{"compound": "porous OSG (SiCOH) network of composition Si27C18O45H54 with three Si atoms for every two methyl groups", "system": "reaction Si-O + H2 → Si-H + H-O of one molecule with one Si-O bond, avg. over 3 typical bond sites", "method": "PBE0-D3(BJ) on r2SCAN+rVV10 geometries", "remark": "the same calculation in r2SCAN+rVV10 missed its lab check on reaction energies; the glass is a bond-switching model", "ΔrE relative to the infinitely separated molecule and glass, negative if exoergic [eV]": 1.17}
{"compound": "the gas-phase protolysis SiCl4 + N2H4 → SiCl3NHNH2 + HCl", "method": "transition-state theory with Eckart tunneling on PW6B95-D3(BJ)//ωB97X-D3(BJ)", "remark": "the same calculation in ωB97M-V missed its lab check on rates", "log10 k_HPL at 100 °C (k in cm³/molecule/s)": -22.6, "log10 k_HPL at 200 °C (k in cm³/molecule/s)": -20.8, "log10 k_HPL at 300 °C (k in cm³/molecule/s)": -19.6, "log10 k_HPL at 400 °C (k in cm³/molecule/s)": -18.7}
{"compound": "model SiOCH: methylated a-SiO2, 2.8 Si-CH3 nm⁻², 1.4 OH nm⁻²", "system": "AlCl3 adsorbed on a full inhibitor layer of (dimethylamino)trimethylsilane (bound by SiMe3(NMe2) + H* → SiC3H9* + C2H7N; 0.7 per nm²), 1.45 nm² supercell, gas pressure 10 Pa", "method": "transition-state theory on optB88-vdW//r2SCAN+rVV10", "remark": "not checked against measurements; one patch of a glass that a learned potential made; the slab may have a lower form; with estimated vibrations", "log10 of the fractional coverage of physisorbed or chemisorbed intact molecules in equilibrium with the gas at 250 °C, not counting reactions": -2.7}
{"compound": "added Mg atom in a-MgSiO3", "system": "+2 charge state, Fermi level at the middle of the gap, averaged over supercells using the most stable site in each", "method": "PBEsol on r2SCAN geometries", "remark": "not checked against measurements; a learned potential made the glass; the glass settled further in some cells", "solution energy relative to bulk Mg [eV]": -2.30, "dissolution energy with respect to a free Mg atom [eV]": -4.02}
{"compound": "bare (111)-oriented aluminum surface", "system": "C atom (bonded to 3 H and N; one of 2 alike) of intact adsorbed SiMe3(NMe2), θ = 0.91 nm⁻²", "method": "r2SCAN ΔSCF on r2SCAN+rVV10 geometries", "remark": "not checked against measurements; the hole is probably overscreened in this small cell", "C 1s BE shift from C attached to 3 H and one N in TMSDMA vapor, after addition of the adsorbate-free substrate's work function [eV]": -0.63, "ΔBE_final(C 1s) (screening term, vs C bonded to 3 H and N in gas-phase Me3SiNMe2, adsorbate-free surface WF added) [eV]": -2.16}
{"compound": "amorphous In-Ga-Zn oxide (In:Ga:Zn = 2:1:2)", "system": "O atom (neighbours Ga at 1.83 Å (which has 4 O), Ga at 1.86 Å (5 O), Zn at 2.11 Å (5 O); 3.39 Å from the defect) at an O vacancy (charge 0; the missing O was bonded to 2 In and 2 Zn; nearest metals In at 2.0 Å, In at 2.2 Å, Zn at 2.6 Å, Zn at 3.1 Å and In at 3.7 Å), 1 eV broadening, energy scale calibrated to ZnO's measured peak", "method": "r2SCAN with a full core hole", "remark": "not checked against measurements; a learned potential made the glass; it may ionize in a larger cell", "X-ray absorption cross-section σ at O K-edge peak 1 of 2 [Mb]": 1.10, "oxygen K-edge photoabsorption cross section at peak 2 of 2 [Mb]": 0.97}
{"compound": "gas-phase dissociation RuCpMe(CO) → RuCpMe + CO", "method": "B2GP-PLYP-D3(BJ)//ωB97X-D3(BJ)", "remark": "not checked against measurements", "energy required to break the bond at T = 0 K [eV]": 2.12}
{"compound": "Pt-for-Ta substitution in amorphous TaN", "system": "avg. over sites", "method": "RPBE on r2SCAN geometries", "remark": "not checked against measurements; a learned potential made the glass", "substitutional defect formation energy (bulk Pt and bulk Ta reservoirs) [eV]": 2.46}
{"compound": "bare (110)-oriented molybdenum surface", "system": "ordered monolayer of the phosphonic acid C11H25O4P (R-PO(OH)2 → RPO3H* + ½ H2, R = 11-hydroxyundecyl), molecules packed at 3.58 per nm², 1 to a cell", "method": "rev-vdW-DF2", "remark": "this kind of calculation missed its lab check; such changes were mostly too negative", "work function shift relative to the uncoated surface [eV]": -2.49}
{"compound": "HCHO on Al-terminated γ-TiAl(110)", "method": "detailed balance with unit sticking on rev-vdW-DF2", "remark": "this method missed its lab check on binding energies", "log10 k_des(200 °C) in s⁻¹": -4.5, "log10 k_des(300 °C) in s⁻¹": -0.7, "log10 k_des(400 °C) in s⁻¹": 1.9}
{"compound": "amorphous ternary oxide containing indium and gallium in a mole ratio of 1 to 2", "system": "O atom (neighbours Ga at 1.86 Å (which has 4 O), Ga at 1.93 Å (5 O), Ga at 1.95 Å (3 O); 4.97 Å from the defect) at an O vacancy (charge +1; the missing O was bonded to 1 In and 2 Ga; nearest metals Ga at 1.7 Å, In at 1.9 Å, Ga at 2.3 Å, In at 2.7 Å and Ga at 3.5 Å)", "method": "HSE06 on r2SCAN geometries", "remark": "a learned potential made the glass; this form is never the stable one in HSE06", "local s spin magnetization inside the PAW sphere [electrons]": 0.008, "np↑ − np↓ within the atomic PAW sphere [electrons]": 0.053}
{"compound": "OH-covered wurtzite CoO(0001) (5.7 bridging OH/nm²) as a model for the native oxide on Co", "system": "reaction SiMe3(NMe2) → SiMe3* + NMe2* (SiMe3(NMe2) = (dimethylamino)trimethylsilane), 1.40 nm² supercell, gas pressure 10 Pa", "method": "transition-state theory on r2SCAN+rVV10", "remark": "this method missed its lab check on sticking probabilities; a higher saddle may lie on the way; no saddle was found; the product can fall back, so it assumes a further step that takes 1 s; with estimated vibrations", "log10 of the site-normalized net reaction rate in s⁻¹ at 150 °C, with competing channels neglected": -2.4, "log10 of the site-normalized net reaction rate in s⁻¹ at 250 °C, with competing channels neglected": -4.7, "log10 of the site-normalized net reaction rate in s⁻¹ at 350 °C, with competing channels neglected": -6.2, "log10 of the site-normalized net reaction rate in s⁻¹ at 450 °C, with competing channels neglected": -7.3}
{"compound": "monoclinic ZrO2", "space_group": "P21/c", "system": "O(i), charge +1, spin 1/2, about C1 symmetry, nucleus: O with 3 Zr at 2.07 to 2.15 Å and 1 O at 2.24 Å, 2.24 Å from the atom with the most spin", "method": "r2SCAN on HSE06 geometries", "remark": "this charge is never the stable one; in a test radical the isotropic part was over 25% off the all-electron value", "isotropic hyperfine parameter a for ¹⁷O [MHz]": -34.9, "oxygen-17 anisotropic hyperfine constant b, defined by A∥ = a + 2b [MHz]": -29.8}
{"compound": "gaseous GeH2(vinyl)⁻", "system": "singlet, anion of: dihydrido(vinyl)germanium", "method": "ωB97X-D3(BJ)", "Hirshfeld partial charge on germanium [e]": -0.30, "Hirshfeld atomic charge of each terminal H bound to the Ge centre [e]": -0.15, "total Hirshfeld charge on the vinyl (C2H3) moiety [e]": -0.39}
{"compound": "ZrSiO4", "space_group": "I41/amd", "system": "Ti on Zr's site", "method": "r²SCAN", "remark": "this charge state isn't settled", "minimum Ti–O interatomic distance in charge state +1 [angstrom]": 1.92, "off-center displacement of Ti (charge state +1) [angstrom]": 0.17}
{"compound": "o-Hf0.5Zr0.5O2(100) on a-SiO2", "system": "Si atom (bonded to 4 O at 1.58 to 1.67 Å; 1.5 Å from the defect's centre; 0.4 Å into the amorphous SiO2 from the interface) at an O vacancy (charge +2; 0.3 Å into the orthorhombic Hf0.5Zr0.5O2 from the interface) in a stack", "method": "HSE06 ΔSCF", "remark": "atoms' shifts narrowly missed their lab check; one small model of the interface; the alloy is an ordered stand-in; includes a wider rearrangement of the stack; atoms move off their sites; the defect has rebonded away from its first site; the frozen core made Si's shifts 12% too large in test molecules", "ΔBE (Si 2p, same atom, with defect minus without) [eV]": 0.71}